Computed values

- stannite Ag$_{2}$CdGeSe$_{4}$: the RPA on formation and cohesion (on r²SCAN's orbitals) cohesive energy by the RPA 2.83 eV per atom, formation energy by the RPA -0.35 eV per atom
- rhombohedral copper(I) hexafluoroarsenate (R$\bar{3}$): the RPA on formation and cohesion (on r²SCAN's orbitals) cohesive energy by the RPA 3.25 eV per atom
- tetragonal Al$_{2}$WO$_{6}$ (P4$_{2}$/mnm): the RPA on formation and cohesion (on r²SCAN's orbitals) cohesive energy by the RPA 6.12 eV per atom, formation energy by the RPA -2.83 eV per atom
- orthorhombic Ni$_{3}$Cu$_{13}$ (Amm2): the RPA on formation and cohesion (on r²SCAN's orbitals) cohesive energy by the RPA 3.43 eV per atom, formation energy by the RPA 0.02 eV per atom
- orthorhombic Ti$_{4}$GaB$_{6}$ (Cmmm): the RPA on formation and cohesion (on r²SCAN's orbitals) cohesive energy by the RPA 5.86 eV per atom
- rhombohedral InTaF$_{6}$ (R$\bar{3}$): the RPA on formation and cohesion (on r²SCAN's orbitals) cohesive energy by the RPA 4.84 eV per atom
- monoclinic BeSiAsP (Cc): the RPA on formation and cohesion (on r²SCAN's orbitals) cohesive energy by the RPA 3.85 eV per atom
- monoclinic SnS$_{3}$ (P2$_{1}$/m): the RPA on formation and cohesion (on r²SCAN's orbitals) cohesive energy by the RPA 3.23 eV per atom
- tetragonal ZrNbGe (I4/mmm): the RPA on formation and cohesion (on r²SCAN's orbitals) cohesive energy by the RPA 6.36 eV per atom
- Pd7In5 (Immm): the RPA on formation and cohesion (on r²SCAN's orbitals) cohesive energy by the RPA 3.70 eV per atom
- tetragonal YCuO$_{2}$ (P4/mmm): the RPA on formation and cohesion (on r²SCAN's orbitals) cohesive energy by the RPA 5.33 eV per atom, formation energy by the RPA -2.22 eV per atom
- tetragonal Sr$_{3}$Ge$_{2}$O$_{7}$ (I4/mmm): the RPA on formation and cohesion (on r²SCAN's orbitals) cohesive energy by the RPA 5.09 eV per atom, formation energy by the RPA -2.63 eV per atom
- half-Heusler zirconium nickel tin: the RPA on formation and cohesion (on r²SCAN's orbitals) cohesive energy by the RPA 5.28 eV per atom
- monoclinic Sr$_{2}$ScO$_{3}$Cl (C2/m): the RPA on formation and cohesion (on r²SCAN's orbitals) cohesive energy by the RPA 5.50 eV per atom, formation energy by the RPA -3.28 eV per atom
- orthorhombic MoCoB (Pnma): the RPA on formation and cohesion (on r²SCAN's orbitals) cohesive energy by the RPA 5.79 eV per atom
- BaCaB4C4 (P4/mbm): the RPA on formation and cohesion (on r²SCAN's orbitals) cohesive energy by the RPA 5.77 eV per atom, formation energy by the RPA -0.36 eV per atom
- hexagonal YPdPt$_{6}$Al$_{4}$ (P$\bar{6}$m2): the RPA on formation and cohesion (on r²SCAN's orbitals) cohesive energy by the RPA 5.51 eV per atom, formation energy by the RPA -0.99 eV per atom
- hexagonal Ti$_{5}$Si$_{3}$C (P6$_{3}$/mcm): the RPA on formation and cohesion (on r²SCAN's orbitals) cohesive energy by the RPA 5.63 eV per atom
- orthorhombic PtIn$_{3}$ (Immm): the RPA on formation and cohesion (on r²SCAN's orbitals) cohesive energy by the RPA 3.61 eV per atom
- rock-salt calcium telluride: the RPA on formation and cohesion (on r²SCAN's orbitals) cohesive energy by the RPA 3.77 eV per atom, formation energy by the RPA -1.89 eV per atom [lab value: cohesive energy = 662 kJ/mol (heats of formation), formation enthalpy = -65 kcal/mol (NaCl type, 298 K)]
- tetragonal AgCuGa$_{2}$Se$_{4}$ (I$\bar{4}$): the RPA on formation and cohesion (on r²SCAN's orbitals) cohesive energy by the RPA 3.18 eV per atom, formation energy by the RPA -0.56 eV per atom
- rhombohedral MgAl$_{10}$O$_{16}$ (R3m): the RPA on formation and cohesion (on r²SCAN's orbitals) cohesive energy by the RPA 6.06 eV per atom, formation energy by the RPA -3.36 eV per atom
- cubic IrIn$_{2}$ (Fm$\bar{3}$m): the RPA on formation and cohesion (on r²SCAN's orbitals) cohesive energy by the RPA 4.28 eV per atom
- cubic cobalt diselenide (Pa$\bar{3}$): the RPA on formation and cohesion (on r²SCAN's orbitals) cohesive energy by the RPA 3.30 eV per atom